compound	space group	case	functional	remark	result
Al1 Ga2 P3	P3m1, No. 156	-	DFT (LDA)	doubtful: it includes the strain energy of another functional's geometry	enthalpy of formation -0.45 eV/atom
face-centered cubic Ir	-	(001) slab, slab thickness = 21.1 Å	DFT-PBE	doubtful: it includes the strain energy of another functional's geometry	surface energy per unit area 2.76 J m-2
Mo1 Se1 Te1	P63mc, No. 186	two-dimensional structure, layer count 1	rev-vdW-DF2	doubtful	ionization energy 5.72 eV
Ba1 F4 Zn1	Cmc21, No. 36	-	RPBE	doubtful: it includes the strain energy of another functional's geometry	enthalpy of formation -3.13 eV/atom
S3 Se1 W2	Pm, No. 6	-	MACE-MPA-0+D3(BJ) (machine-learned potential)	-	V/N 18.3 Å^3/atom
TiIn3O6	R3	-	DFT-PBEsol	-	D_calc 6.605 g/cm3; avg. NN distance rNN 2.051 Å; lattice parameter a 5.459 Å; length of lattice vector c 14.27 Å; mean nearest-neighbour (NN) distance of indium for a coordination number of 6 2.229 Å; mean nearest-neighbour (NN) distance of titanium for a coordination number of 6 2.020 Å
As4 Ga3 In3 Sb2	Cm, No. 8	(010) slab, slab thickness = 19.2 Å	PBEsol0	-	ionization energy 5.23 eV
LiCoAs	P4/nmm	-	DFT-r2SCAN	-	electronic DOS in a window of about ±0.4 eV centered on the Fermi energy 0.617 states/eV per atom
Rh2Al5	P63/mmc	neutral Rh vacancy (9-fold site), 28-atom cell	revPBE	-	electronic DOS in a window of about ±0.4 eV centered on the Fermi energy 0.220 states/eV per atom
In2YAlN4	Pm	-	DFT-PBE	-	computed largest Eg near the Fermi energy 0.768 eV; computed energy gap between occupied and unoccupied states 0.768 eV
Heusler TiCo2Mn	-	-	MACE-MPA-0 (machine-learned potential)	-	enthalpy of formation -0.28 eV/atom
Sc3AlN4	Pm-3m	-	PET-OMat-S (machine-learned potential)	-	V/N 10.9 Å^3/atom